DFT results

compound; space group; method; min. optical phonon freq. at Γ (imag. as negative) [1/cm]
CuRuCo2; #187; MACE-MPA-0 (machine-learned potential); 91.72